An O atom (bonded to 2 In and 2 Zn at 2.02 to 2.17 Å) in amorphous In-Zn mixed oxide with a molar In-to-Zn ratio of 1:1 (sample 1, generated by quenching, no defect introduced) was studied in r2SCAN meta-GGA (remark: such values missed their lab check; a learned potential made the glass), where its C_Q(¹⁷O) equals -2.61 MHz and its electric field gradient asymmetry parameter equals 0.62.